Computed values

Q: What does DFT-PBEsol give for cubic Sr2ZrTiO6 (Fm-3m, no. 225)?
A: The average volume per atom is 13 Å^3/atom.

Q: What does GFN1-xTB (tight binding) give for rhombohedral SnSi3CGe3 (R3m, no. 160)?
A: The bulk modulus is 91 GPa.

Task: estimate the PET-OMat-S (machine-learned potential) result for MAX-phase Mo2GaC ((11-20) in-plane biaxial strain of -1.2%).
Answer: E(ε) − E(0) 3.889 meV per atom and average in-plane stress (tensile positive) -3.944 GPa

Task: estimate the DFT-PBE result for cubic ordered Mg0.75Zn0.25Se (P-43m, no. 215).
Answer: calculated direct band gap 2.079 eV

Task: estimate the rev-vdW-DF2 result for Ta4C3Si (P63/mmc) (remark: doubtful: it includes the strain energy of another functional's geometry).
Answer: formation energy per atom -0.6 eV/atom

Q: What does PET-MAD-S 1.6+D3(BJ) (machine-learned potential) give for orthorhombic Y3In5N8 (Cmm2, no. 35)?
A: The formation energy per atom is -0.8 eV/atom.

Task: estimate the DFT (LDA) result for orthorhombic RuPdZn2 (Pmm2, no. 25).
Answer: formation energy per atom -0.1 eV/atom

Q: What does hybrid DFT (HSE06) give for tetragonal Pb2HfTiO6 (P4mm, no. 99) (P = 20 GPa)?
A: The calculated direct band gap is 2.978 eV.

Task: estimate the DFT (LDA) result for CsCl-type silver fluoride ((001) in-plane biaxial strain of +2%) (remark: doubtful).
Answer: electronic DOS in a window of about ±0.2 eV centered on the Fermi energy 0.147 states/eV per atom

Q: What does HSE06@PBE give for InAl2N3 (P3m1) (-1% uniaxial strain along [1-100])?
A: The calculated energy band gap is 1.6 eV.

When CoAl (Pm-3m) is measured, the formation enthalpy is -26.4 kcal/mol (298 K).
Q: What does DFT-PBEsol give for B2 CoAl (Pm-3m)?
A: The formation energy per atom is -0.6 eV/atom.

Q: What does DFT (LDA) give for monoclinic ordered Ta0.25Nb0.75N (C2, no. 5) (remark: doubtful: the k-points may have missed a band edge, or a crossing of bands)?
A: The hole eff. mass (directional harmonic avg.) is 0.821 m_0.